Calculations on As on Si's site next to Ti on Si's site in 4H-SiC (space group P63mc) (4H polytype, charge 0, spin 1/2, on the hexagonal site of Si and the quasi-cubic site of Si, about Cs symmetry, nucleus: Ti with 4 C at 2.01 to 2.13 Å, part of the defect and with the most spin) with PBEsol on HSE06 geometries (remark: transition-metal guests' couplings missed their lab check; the orbital term is left out, and may be large) yield an axial component of the ⁴⁷Ti hyperfine tensor, (A∥ − a_iso)/2 of 8.92 MHz. Calculations on N on O's site next to Ti on Zr's site in monoclinic ZrO2 (space group P21/c) (charge +2, spin 1/2, on the O site with 3 Zr at a mean 2.09 Å, about C1 symmetry, nucleus: Ti with 6 O at 1.92 to 2.28 Å and 1 N at 2.02 Å, part of the defect, 2.02 Å from the atom with the most spin) with HSE (remark: transition-metal guests' couplings missed their lab check; the orbital term is left out, and may be large) yield an axial component of the ⁴⁷Ti hyperfine tensor, (A∥ − a_iso)/2 of -0.48 MHz.